According to r²SCAN, a gallium-for-cobalt substitution (site 2 of 2) in RhCo2Ni3Al6 (space group Amm2, No. 38) (1 of 4 replaced) has a density of states within about 0.4 eV of the Fermi level of 0.364 states/eV per atom, a spin polarisation near the Fermi level of -9.27 %, a net spin moment of the cell of 3.198 μB and a largest spin moment on one atom of 1.116 μB.